[transition-state theory on rev-vdW-DF2//r²SCAN+rVV10 (no better than guessing on published processes)] bare Mo(110) versus amorphous Si3N4 with 4.3 NH2 and 4.3 NH per nm², initial uptake of Mo(C6H6)2 after the inhibitor acetylacetone (enol) (100 Pa; a full layer wherever it stays), precursor partial pressure 10 Pa (remark: this method missed its lab check on sticking probabilities; first steps on ideal surfaces, not a film's selectivity; one patch of a glass that a learned potential made; the limits are for a further step that takes 1 s or no time; the slab has a lower form; this approach missed its lab check on selectivity; uptake on Mo(110) is rough; uptake on Si3N4 may be too low): lower bound on log10 of the ratio of uptake rates, Mo(110) to Si3N4, at 150 °C = -5.7, lower bound on log10 of the ratio of uptake rates, Mo(110) to Si3N4, at 250 °C = -3.8, lower bound on log10 of the ratio of uptake rates, Mo(110) to Si3N4, at 350 °C = -2.5, log10(uptake rate on Mo(110) / uptake rate on Si3N4) at 150 °C, upper limit = -2.1, log10(uptake rate on Mo(110) / uptake rate on Si3N4) at 250 °C, upper limit = -1.0, log10(uptake rate on Mo(110) / uptake rate on Si3N4) at 350 °C, upper limit = -0.4